DFT results

Crystal & Space group & Case & Functional & Remark & Valence band maximum below the vacuum level [eV] & lab value \\
\hline
Pb3CdS4 & Imm2 & (100) surface, 4.1 Å film & r2SCAN+rVV10 & - & 5.17 & - \\
Ba2HgAsSb & P21/m & (100) slab, film thickness 15.3 Å & HSE12s & - & 3.25 & - \\
GaBP2 & P3m1 & (11-20) slab, film thickness 7.0 Å & MS0 & - & 5.58 & - \\
anatase titanium(IV) oxide & I41/amd & (110) slab, film thickness 6.7 Å & HSE06 & - & 7.51 & TiO2 (anatase, I41/amd): ionisation energy 7.3 eV (valence band maximum relative to vacuum) \\
α-osmium tetraphosphide & - & (010) slab, film thickness 4.7 Å & PBEsol & - & 5.31 & - \\
LiBC (lithium borocarbide) & P63/mmc & (11-20) slab, film thickness 6.9 Å & vdW-DF-cx & - & 4.58 & - \\
UCrO4 & P21/c & (001) slab, film thickness 10.7 Å & PBEsol & - & 3.45 & - \\
Pb3Sn2S2Te3 & Cm & (010) slab, film thickness 6.5 Å & LDA & - & 4.70 & - \\
BiRhBr6 & C2 & 2D form, thickness of 2 layers & r2SCAN+D3(BJ) & - & 6.56 & - \\
PbZnTe2 & - & neutral Zn vacancy in a sheet, 36-atom host supercell & HISS & doubtful & 6.09 & - \\
Rb3LuF6 & C2/m & (010) surface, 6.6 Å film & HSE06 & - & 8.25 & - \\
BiInS3 & Pnma & (001) slab, film thickness 19.5 Å & HISS & - & 6.80 & - \\
RuPSe & P21/c & (010) slab, film thickness 5.9 Å & sX-LDA & - & 5.28 & - \\
ordered Hf0.5Ti0.5Se2 & Imma & (110) slab, film thickness 10.3 Å & r²SCAN & - & 5.79 & - \\
Cs2RbScF6 & - & (110) film, about 13 Å thick (on the ordered crystal's own axes) & r²SCAN & - & 7.45 & - \\
KLiTlSb & R3m & (11-20) slab, film thickness 9.4 Å & r²SCAN & - & 3.44 & - \\